- MoW3Se4S4 in P-6m2, hexagonal: HSE06 computed band gap 1.21 eV